Computed values

| compound | symmetry | functional | D(EF) [per eV per atom] |
|---|---|---|---|
| Ag3Pd3Se8 | R-3m | r2SCAN | 0.64 |
| Ga3IrSr2 | P6_3/mmc | r2SCAN | 0.43 |